1. BeSiSb2 (I-42d), (110)-oriented surface, slab thickness = 8.2 Å: LAK electron affinity 4.6 eV
2. Hf2S (P63/mmc), (10-11) surface, 11.2 Å film: vdW-DF-cx density of states within about 0.2 eV of the Fermi level 0.678 states/eV per atom